Computed values

Formula; Space group; Theory; Remark; Highest-frequency Γ mode without LO–TO splitting [cm^-1]
GdSnO; P4/nmm; PBEsol; without LO-TO splitting; 488